Simulation summary

Compound	Space group	Theory	Remark	Result
Cs3HS2O8	C2/m	r2SCAN	-	convex hull distance ΔE$_{hull}$ 2 meV atom⁻¹; energy of cohesion 4.22 eV per atom; density 3.87 g/cm³
hexagonal Hf$_3$RhCu$_2$Al$_3$	No. 189	r2SCAN	metallic, and in good metals electrons carry most of the heat	Pugh's ratio B/G 1.99; longitudinal sound velocity 5.13 km/s; speed of sound (transverse waves) 2.81 km/s; Debye velocity 3.14 km/s; Debye characteristic temperature 368 K; amorphous limit of the lattice thermal conductivity 0.93 W/m·K
hexagonal CaLaGe	No. 189	r2SCAN	metallic, and in good metals electrons carry most of the heat	Pugh's ratio B/G 1.52; longitudinal sound velocity 4.35 km/s; speed of sound (transverse waves) 2.57 km/s; Debye velocity 2.85 km/s; Debye characteristic temperature 276 K; amorphous limit of the lattice thermal conductivity 0.56 W/m·K
monoclinic ScPd$_8$Bi$_2$	No. 12	r2SCAN	-	atomic volume 17.4 A^3/atom